Computed values

InPd2Pu2 [P4/mbm] / LDA+SOC (remark: not the ground state) / density of states within about 0.2 eV of the Fermi level 2.673 states/eV per atom / largest spin moment on one atom 4.491 μB / largest orbital moment on one atom, in size 2.815 μB